r2SCAN+rVV10 run on a free-standing (001) film of 6 cation layers cut from polar orthorhombic (Pca21) Hf0.5Zr0.5O2, polar axis c, Hf and Zr in alternate planes, 1×2 cell, with 1 × (F⁻ added on the positive face and O replaced by F on the negative face) per 53 Å² cell (remark: not checked against measurements; includes the effect of the field from its faces' net charge) finished: excess stress per surface in the direction of the 5.04 Å cell edge (positive values tensile) = 0.09 N/m, excess in-plane normal force per unit width per face perpendicular to the 5.04 Å cell edge (positive in tension) = 1.88 N/m, magnitude of the shear component of the excess stress per face along the 5.04 Å axis = 0.33 N/m